DFT results

ordered In0.5Ga0.25Al0.25N (P21), +1.5% shear strain between [100] and [010] / HSE06 hybrid DFT / calculated min. direct gap 1.912 eV
CaNb2O6 (P42/mnm), -3.6% biaxial strain in the (001) plane, other dimensions held / r2SCAN meta-GGA / CBM effective mass 1.26 mₑ
Cu2CdSnO4 (P-3m1) / PW91 / D(E) averaged from about 0.2 eV below to about 0.2 eV above EF 0.568 states/eV per atom / largest local magnetic moment (spin contribution) 0.000 μB
PbSi3 (R3m), on the lattice of SnSi3 / DFT (PBEsol) / mean nearest-neighbor separation 2.396 angstrom / mean Pb-site bond distance (CN = 4) 2.569 angstrom